DFT results

KFrS3 in Cmc2_1; r2SCAN+rVV10; ΔEf: -0.96 eV per atom
FeCrScSi2 in P4/nmm; r²SCAN; mass per unit volume: 4.72 g cm⁻³; E_compound − E_competing phases: 54 meV atom⁻¹; cohesive energy per atom: 4.77 eV per atom; electronic DOS g(EF): 0.47 per eV per atom
VFeO3 in R-3, double counting: following, kelvin: 600; PBEsol+DMFT at 600 K, paramagnetic; maximum persistent local moment μ_loc (one Cartesian component, paramagnetic DMFT): 4.7 μ_B
FrSb3F10 in C2/m; r2SCAN+rVV10; net magnetization: 0.00 μ_B/atom
Te2SO7 in Pmn2_1; r2SCAN+rVV10 (remark: without LO-TO splitting); highest optical phonon frequency at Γ: 1176 cm⁻¹
FeMgO3 in R3; r²SCAN; calculated Eg (direct): 0.42 eV
HeAlF3 in Fd-3m; r2SCAN+rVV10; net magnetization: 0.00 μ_B/atom
wurtzite ZnO; GGA-PBE; net magnetization: 0.00 μ_B/atom; vs experiment: ZnO (P63mc): saturation moment per atom = 0.0045 μB (298 K, defect-induced, 480 nm sputtered oxygen-tuned film; thicker films diamagnetic, SQUID magnetometry)